Simulation summary

At the HSE06 hybrid DFT level, La2O5Pd2 [P42/m, No. 84] shows a net moment of 0.0 μB/atom. According to r2SCAN meta-GGA, Cu2GaAlSe4 [Pc] has a net moment of 0.0 μB/atom. According to r2SCAN meta-GGA, CS2Sc3 [C2/m, No. 12] has a net moment of 0.0 μB/atom. At the r2SCAN+rVV10 level, IPbSe4Tl3Zr [P41, No. 76] shows a net moment of 0.0 μB/atom. According to r2SCAN meta-GGA, B6Mg3Ni20 [Fm-3m, No. 225] has a net moment of 0.0 μB/atom. According to r2SCAN meta-GGA, N3SrTiY [C2/c, No. 15] has a net moment of 0.0 μB/atom. At the r2SCAN+D4 level, Pt5Te6 [P-31c, No. 163] shows a net moment of 0.0 μB/atom. According to r2SCAN meta-GGA, Li6Cu16Si7 [Fm-3m] has a net moment of 0.0 μB/atom. At the r2SCAN meta-GGA level, Hf2Mg3N4 [R-3m, No. 166] shows a net moment of 0.0 μB/atom. At the r2SCAN meta-GGA level, Nb4C3N [I4/mmm] shows a net moment of 0.0 μB/atom. According to r2SCAN+rVV10, In2Te [P4/nmm, No. 129] has a net moment of 0.0 μB/atom. According to r2SCAN meta-GGA, Al3CoCu [P3m1, No. 156] has a net moment of 0.0 μB/atom. According to r2SCAN+U, LuO6TaV2 [R3, No. 146] has a net moment of 0.0 μB/atom. According to r2SCAN+U+rVV10, O7TiV2 [Pa-3, No. 205] has a net moment of 0.0 μB/atom. At the r2SCAN+rVV10 level, AsSbSeTe2 [R3m, No. 160] shows a net moment of 0.0 μB/atom. At the r2SCAN meta-GGA level, AlGaSi2Tc2 [P4mm, No. 99] shows a net moment of 0.0 μB/atom. According to r2SCAN meta-GGA, Al4LiPd2 [R-3m, No. 166] has a net moment of 0.0 μB/atom. According to r2SCAN meta-GGA, Na12Si3N8 [C2] has a net moment of 0.0 μB/atom. At the r2SCAN+rVV10 level, NNa2Sr2 [P-3m1, No. 164] shows a net moment of 0.0 μB/atom. According to r2SCAN+U, Cu4GeO4 [P42/nmc, No. 137] has a net moment of 0.0 μB/atom. At the r2SCAN+U level, tetragonal PbTiO3 [P4mm] shows a net moment of 0.0 μB/atom. According to r2SCAN meta-GGA, Ba2K2Sb2Te2Zr [P21/c, No. 14] has a net moment of 0.0 μB/atom. According to r2SCAN+rVV10, SiSnTe6Y2 [Cmc21, No. 36] has a net moment of 0.0 μB/atom. According to r2SCAN meta-GGA, Cs2I6Sn double perovskite has a net moment of 0.0 μB/atom.